First-principles data

PBE gives Ag2AuBi in F-43m, #216 a lowest optical phonon at the zone centre (negative if imaginary) of 37.33 cm⁻¹.
PET-OMat-S (machine-learned potential) gives Sr2MnRePb4 in I-4m2, #119 (remark: doubtful: it relaxed to a cell whose proportions differ from the given one's by over 8%) a lowest optical phonon at the zone centre (negative if imaginary) of -55.48 cm⁻¹.
EAM (force field) predicts that TiMo in Cmmm (remark: doubtful: it relaxed to a cell whose proportions differ from the given one's by over 8%) has a lowest optical phonon at the zone centre (negative if imaginary) of 115.0 cm⁻¹.
PBEsol gives CsSr2AsCl2 in P-6m2 (+2.25% shear strain between [0001] and [1-100]) a lowest optical phonon at the zone centre (negative if imaginary) of 32.85 cm⁻¹.